CaSiN2 (Pbca) was studied in r2SCAN, where its crystal density equals 3.33 g/cc, its signed distance to the hull of all other phases (positive above) equals -51 meV atom⁻¹ and its E<sub>coh</sub> per atom equals 5.51 eV per atom.
Within PBE, KFeAuAs<sub>2</sub> (I-4m2, no. 119) is found to have a crystal density of 6.33 g/cc, a signed distance to the hull of all other phases (positive above) of 192 meV atom⁻¹, an E<sub>coh</sub> per atom of 3.14 eV per atom and a N(E<sub>F</sub>) of 0.55 per eV per atom.
Within r2SCAN, LiTaMoO6 (P-421m) is found to have a crystal density of 6.26 g/cc, a signed distance to the hull of all other phases (positive above) of 0 meV atom⁻¹ and an E<sub>coh</sub> per atom of 6.15 eV per atom.
Within r2SCAN, LaOF (Pnma, no. 62) is found to have a crystal density of 6.50 g/cc and an E<sub>coh</sub> per atom of 6.67 eV per atom. In experiments on LaOF (phase not stated), the density is 6.02 g/cm³.
Within r²SCAN+rVV10, (NH4)2B4O7·H2O (C2) is found to have a crystal density of 1.59 g/cc, a signed distance to the hull of all other phases (positive above) of 29 meV atom⁻¹ and an E<sub>coh</sub> per atom of 4.86 eV per atom.
Within r2SCAN, Hg<sub>9</sub>Te<sub>8</sub> (P3m1, no. 156) is found to have a crystal density of 7.78 g/cc, a signed distance to the hull of all other phases (positive above) of 53 meV atom⁻¹, an E<sub>coh</sub> per atom of 1.45 eV per atom and a N(E<sub>F</sub>) of 0.12 per eV per atom.
BiOCl (R-3m, no. 166) was studied in r²SCAN+rVV10, where its crystal density equals 6.80 g/cc and its E<sub>coh</sub> per atom equals 3.57 eV per atom. Experiment gives BiOCl (phase not stated) a density of 7.72 g/cm³ (288 K, described as white, amorphous).
La<sub>2</sub>FeCrO<sub>6</sub> (P2<sub>1</sub>/c, no. 14) was studied in r²SCAN+U, where its crystal density equals 6.65 g/cc and its signed distance to the hull of all other phases (positive above) equals 8 meV atom⁻¹.